DFT results

r2SCAN+SOC predicts that holes in CsB3H8 in Cmcm has a peak relaxation-time-normalized power factor at 300 K of 27 ×10¹⁰ W/(m K² s), a peak relaxation-time-normalized power factor at 600 K of 29 ×10¹⁰ W/(m K² s) and a peak relaxation-time-normalized power factor at 900 K of 28 ×10¹⁰ W/(m K² s).

DFT (r2SCAN) predicts that Al₁₃Cr₄Si₄ in F-43m, #216 has a root-mean-square displacement of Cr along one axis at 0 K of 0.036 Å, a root-mean-square displacement of Al along one axis at 0 K of 0.054 Å and a root-mean-square displacement of Si along one axis at 0 K of 0.047 Å.

r2SCAN+rVV10 and r2SCAN predicts that In₄CdP₄Se in R3m, #160 (remark: signs depend on the cell's orientation) has a piezoelectric stress coefficient e15 of -0.05 C/m2, a piezoelectric stress coefficient e22 of -0.07 C/m2, a piezoelectric stress coefficient e31 of -0.06 C/m2 and a piezoelectric stress coefficient e33 of 0.11 C/m2.

r2SCAN+SOC predicts that free holes in PdMg₂O₄ in Imma, #74 (remark: The undoped crystal's own electrons and holes change the coefficient by 10 μV/K or more up to 10¹⁹ per cm³ at 900 K, and the second set's often at heavier doping and lower temperature too. Those values hang on the gap, and on giving electrons and holes the same relaxation time. r2SCAN usually makes a gap too narrow. HSE06 gives these bands a gap of 2.47 eV) has a peak relaxation-time-normalized power factor at 300 K of 11 ×10¹⁰ W/(m K² s), a peak relaxation-time-normalized power factor at 600 K of 28 ×10¹⁰ W/(m K² s) and a peak relaxation-time-normalized power factor at 900 K of 39 ×10¹⁰ W/(m K² s).

r2SCAN+SOC predicts that CB electrons in Ag₂SrSiSe₄ in I222, #23 (remark: The undoped crystal's own electrons and holes change the coefficient by 10 μV/K or more up to 10¹⁸ per cm³ at 900 K, and the second set's often at heavier doping and lower temperature too. Those values hang on the gap, and on giving electrons and holes the same relaxation time. r2SCAN usually makes a gap too narrow. HSE06 gives these bands a gap of 0.97 eV) has a thermoelectric power at 900 K and a carrier density of 1e+18 cm⁻³ of -268 μV/K, a thermoelectric power at 900 K and a carrier density of 1e+19 cm⁻³ of -273 μV/K and a thermoelectric power at 900 K and a carrier density of 1e+20 cm⁻³ of -130 μV/K.

DFT (r2SCAN) predicts that SnAl₄O₇ in Pmn2₁, #31 (temperature: 300 K) has a phonon thermal conductivity along the a axis of 6.8 W m-1 K-1, a lattice thermal conductivity along [010] of 8.6 W m-1 K-1 and a lattice thermal conductivity along the c axis of 8.6 W m-1 K-1.

r2SCAN+SOC gives free holes in BeCd₃S₄ in I-42m, #121 a peak relaxation-time-normalized power factor at 300 K of 18 ×10¹⁰ W/(m K² s), a peak relaxation-time-normalized power factor at 600 K of 52 ×10¹⁰ W/(m K² s) and a peak relaxation-time-normalized power factor at 900 K of 77 ×10¹⁰ W/(m K² s).

DFT (r2SCAN) gives Ga₃Pd₇ in C2/m, #12 a root-mean-square displacement of Pd along one axis at 0 K of 0.038 Å and a root-mean-square displacement of Ga along one axis at 0 K of 0.044 Å.

DFT (r2SCAN) predicts that MgTi₂O₅ (magnesium dititanate) in Cmcm, #63 (temperature: 300 K) has a frequency at 50% cumulative lattice thermal conductivity for 100 nm grains of 111 cm⁻¹ and a frequency at 90% cumulative lattice thermal conductivity for 100 nm grains of 513 cm⁻¹.

DFT (r2SCAN) predicts that SnCdK₂ in Cmcm, #63 has a vibrational free energy at 50 K of 14 meV/atom, a vibrational free energy at 100 K of 4 meV/atom, a vibrational free energy at 200 K of -30 meV/atom, a vibrational free energy at 298 K of -76 meV/atom, a vibrational free energy at 600 K of -263 meV/atom and a vibrational free energy at 1000 K of -571 meV/atom.

r2SCAN+SOC predicts that holes in CuCoSnS4 in Imma (remark: The undoped crystal's own electrons and holes change the coefficient by 10 μV/K or more up to 10¹⁹ per cm³ at 600 K and up to 10²⁰ at 900 K, and the second set's often at heavier doping and lower temperature too. Those values, of which some even have their sign reversed, hang on the gap, and on giving electrons and holes the same relaxation time. r2SCAN usually makes a gap too narrow) has a thermoelectric power at 300 K and a carrier density of 1e+18 cm⁻³ of 642 μV/K, a thermoelectric power at 300 K and a carrier density of 1e+19 cm⁻³ of 444 μV/K, a thermoelectric power at 300 K and a carrier density of 1e+20 cm⁻³ of 253 μV/K and a thermoelectric power at 300 K and a carrier density of 1e+21 cm⁻³ of 107 μV/K.

DFT (r2SCAN) gives InPt in C2/m, #12 a vibrational free energy at 50 K of 19 meV/atom, a vibrational free energy at 100 K of 12 meV/atom, a vibrational free energy at 200 K of -16 meV/atom, a vibrational free energy at 298 K of -55 meV/atom, a vibrational free energy at 600 K of -221 meV/atom and a vibrational free energy at 1000 K of -502 meV/atom.